DFT results

[r2SCAN] an O vacancy in amorphous Ga-Zn oxide (Ga:Zn = 1:1), 162-atom sample no. 2, Fermi level at the conduction band minimum, against ½O2 (remark: a learned potential made the glass; not checked against measurements; corrected for the glass's own relaxation): formation energy of the most stable site plus percolation barrier for migration, charge +2 = 4.14 eV
[HSE06 (relaxed in HSE06)] F on O's site in amorphous InGaZnO4 (cooled at 270 K/ps), at an O site originally bonded to Ga at 1.90 Å, Zn at 1.98 Å, Zn at 2.05 Å, In at 2.19 Å, Fermi level at the conduction band minimum, against ½F2 and ½O2 (remark: a learned potential made the glass; not checked against measurements; one site in one model; includes a lasting rearrangement of the glass): formation energy in charge state -1 = 0.59 eV
[r2SCAN+rVV10] methylated amorphous SiO₂ with 2.8 Si-CH₃/nm² and 1.4 OH/nm² (model of SiOCH), reaction O-H* + SiMe2Cl2 → O-SiMe2Cl* + HCl (SiMe2Cl2 = dichlorodimethylsilane), 1.45 nm² cell (remark: one patch of a glass that a learned potential made; the slab may have a lower form): partial charge of the reacting O atom at the transition state from Bader analysis = -1.50 e, partial charge of the reacting H atom at the transition state from Bader analysis = 0.63 e, partial charge of the reacting Si atom at the transition state from Bader analysis = 2.94 e, partial charge of the reacting Cl atom at the transition state from Bader analysis = -0.77 e
[LAK + Landauer transport] (112̄9)[11̄00] symmetric tilt grain boundary of hcp Ru (remark: the same calculation in r2SCAN missed its lab check): area-specific resistance = 0.706 fΩ m², mean electron reflectivity = 55.3 %, ballistic Landauer conductance per unit area = 0.7837 ×10¹⁵ S/m²